Simulation summary

formula  symmetry  method  result
Ta-Rh-Zn compound TaRhZn  P6₃/mmc, hexagonal  DFT-r2SCAN  mean Bader charge (Ta) 1.06 e; mean Bader charge (Rh) -1.05 e; mean Bader charge (Zn) -0.01 e
Pu2F5  C2/c  r2SCAN+U  mean Bader charge (Pu) 2.04 e; mean Bader charge (F) -0.81 e
MnFe2Sn3  Cmmm  DFT-r2SCAN  mean Bader charge (Mn) 0.31 e; mean Bader charge (Fe) -0.02 e; mean Bader charge (Sn) -0.09 e
zinc chromate (ZnCrO₄)  C2/m, monoclinic  DFT-r2SCAN  mean Bader charge (Zn) 1.48 e; mean Bader charge (Cr) 2.22 e; mean Bader charge (O) -0.92 e
Mn2Fe3Ge  I41/amd  DFT-r2SCAN  mean Bader charge (Mn) 0.31 e; mean Bader charge (Fe) -0.03 e; mean Bader charge (Ge) -0.52 e
Ca3Rh6As5  Pmmn  DFT-r2SCAN  mean Bader charge (Ca) 1.40 e; mean Bader charge (Rh) -0.41 e; mean Bader charge (As) -0.35 e
Zr-Ru-Ga compound ZrRuGa₂  P2₁/m, monoclinic  DFT-r2SCAN  mean Bader charge (Zr) 1.58 e; mean Bader charge (Ru) -1.14 e; mean Bader charge (Ga) -0.22 e
CsSr2Br5  Immm  r2SCAN+rVV10  mean Bader charge (Cs) 0.86 e; mean Bader charge (Sr) 1.59 e; mean Bader charge (Br) -0.81 e
SbP₅O₁₄  Pnma, orthorhombic  DFT-r2SCAN  mean Bader charge (Sb) 2.32 e; mean Bader charge (P) 3.87 e; mean Bader charge (O) -1.55 e
La-Zn-Al compound La₆ZnAl₅  Cmmm, orthorhombic  DFT-r2SCAN  mean Bader charge (La) 1.11 e; mean Bader charge (Zn) -0.92 e; mean Bader charge (Al) -1.15 e
Pd6GaSb2  P-62m  DFT-r2SCAN  mean Bader charge (Pd) -0.27 e; mean Bader charge (Ga) 0.61 e; mean Bader charge (Sb) 0.51 e
palladium(III) oxide (Pd₂O₃)  C2/m, monoclinic  DFT-r2SCAN  mean Bader charge (Pd) 1.26 e; mean Bader charge (O) -0.84 e
La2Pt15Au2  R-3m  DFT-r2SCAN  mean Bader charge (La) 1.82 e; mean Bader charge (Pt) -0.24 e; mean Bader charge (Au) -0.02 e
Na₂SnBr₆ (sodium tin bromide)  P3̄1m, trigonal  r2SCAN+rVV10  mean Bader charge (Na) 0.87 e; mean Bader charge (Sn) 1.80 e; mean Bader charge (Br) -0.59 e
Ca₂YGaTe₅ (calcium yttrium gallium telluride)  Cmc2₁, orthorhombic  r2SCAN+rVV10  mean Bader charge (Ca) 1.51 e; mean Bader charge (Y) 1.85 e; mean Bader charge (Ga) 0.64 e; mean Bader charge (Te) -1.10 e
C₁₄H₁₆O₂  P1̄, triclinic  r2SCAN+rVV10  mean Bader charge (C) 0.13 e; mean Bader charge (H) 0.03 e; mean Bader charge (O) -1.19 e
Ca2Ta2O6F  Fd-3m  DFT-r2SCAN  mean Bader charge (Ca) 1.64 e; mean Bader charge (Ta) 2.87 e; mean Bader charge (O) -1.36 e; mean Bader charge (F) -0.84 e
Sc₂TaIr₅B₂ (scandium tantalum iridium boride)  P4/mbm, tetragonal  DFT-r2SCAN  mean Bader charge (Sc) 1.72 e; mean Bader charge (Ta) 1.61 e; mean Bader charge (Ir) -1.01 e; mean Bader charge (B) -0.01 e
C4H14Cl2N2Pd  P21/c  r2SCAN+rVV10  mean Bader charge (N) -1.05 e; mean Bader charge (H) 0.10 e; mean Bader charge (Pd) 0.70 e; mean Bader charge (C) 0.29 e; mean Bader charge (Cl) -0.59 e
FrAm(SO₄)₂  P1̄, triclinic  DFT-r2SCAN  mean Bader charge (Fr) 0.95 e; mean Bader charge (Am) 2.29 e; mean Bader charge (S) 4.09 e; mean Bader charge (O) -1.43 e
C₉H₁₄BrN  P2₁, monoclinic  r2SCAN+rVV10  mean Bader charge (C) 0.00 e; mean Bader charge (H) 0.13 e; mean Bader charge (N) -1.14 e; mean Bader charge (Br) -0.75 e
LaAu₂AlGe (lanthanum gold aluminum germanide)  P4/nmm, tetragonal  DFT-r2SCAN  mean Bader charge (La) 1.62 e; mean Bader charge (Au) -1.63 e; mean Bader charge (Al) 1.69 e; mean Bader charge (Ge) -0.04 e
AgPd2Rh3Se8  R3m  DFT-r2SCAN  mean Bader charge (Ag) 0.33 e; mean Bader charge (Pd) 0.22 e; mean Bader charge (Rh) 0.33 e; mean Bader charge (Se) -0.22 e
Ag₂CuCoF₆ (silver copper cobalt fluoride)  P2₁/c, monoclinic  r2SCAN+U  mean Bader charge (Ag) 0.80 e; mean Bader charge (Cu) 1.42 e; mean Bader charge (Co) 1.55 e; mean Bader charge (F) -0.76 e